Formula	Symmetry	System	Method	Remark	Result
Ni (nickel)	-	(001) face, 3.5 Å thick layer	LDA	-	mean density of states in a window of roughly ±0.2 eV centred on E_F 1.683 states/eV per atom; spin polarization near the Fermi level -78.91 %; highest spin magnetic moment among all atomic sites 0.717 Bohr magnetons
TaCr3CN3	P3m1	-	PBE	-	mean density of states in a window of roughly ±0.2 eV centred on E_F 0.403 states/eV per atom
In2Sr	-	thin (10-10)-oriented layer, t ≈ 9 Å, outermost In atoms replaced with Bi	WC	doubtful	mean density of states in a window of roughly ±0.2 eV centred on E_F 0.360 states/eV per atom
SnMg2Li	Cm	(010) face, 10.0 Å thick layer	PBE	-	mean density of states in a window of roughly ±0.2 eV centred on E_F 0.359 states/eV per atom
ZrS (zirconium monosulfide)	P63/mmc	(10-10) face, 5.8 Å thick layer	r2SCAN	doubtful	mean density of states in a window of roughly ±0.2 eV centred on E_F 0.347 states/eV per atom
Ni3Fe2	C2/m	(100) face, 10.8 Å thick layer	PBE	-	mean density of states in a window of roughly ±0.2 eV centred on E_F 1.073 states/eV per atom; spin polarization near the Fermi level -70.18 %; highest spin magnetic moment among all atomic sites 2.848 Bohr magnetons
L10 NiCo	P4/mmm	(110) face, 8.6 Å thick layer	PBEsol	-	mean density of states in a window of roughly ±0.2 eV centred on E_F 1.328 states/eV per atom; spin polarization near the Fermi level -77.59 %; highest spin magnetic moment among all atomic sites 1.893 Bohr magnetons
ZnMg2	C2/c	-	PBEsol	-	mean density of states in a window of roughly ±0.2 eV centred on E_F 0.312 states/eV per atom
Al5Cd	P2/m	-	WC	-	mean density of states in a window of roughly ±0.2 eV centred on E_F 0.390 states/eV per atom
rutile VO2	P42/mnm	(100) surface, 9.2 Å film	PBE	-	mean density of states in a window of roughly ±0.2 eV centred on E_F 0.402 states/eV per atom; spin polarization near the Fermi level 97.86 %; highest spin magnetic moment among all atomic sites 1.373 Bohr magnetons
Sn2Au2CuAg	Immm	(100) face, 6.1 Å thick layer	PW91	-	mean density of states in a window of roughly ±0.2 eV centred on E_F 0.313 states/eV per atom
IrO2	P42/mnm	-	RPBE	-	mean density of states in a window of roughly ±0.2 eV centred on E_F 0.508 states/eV per atom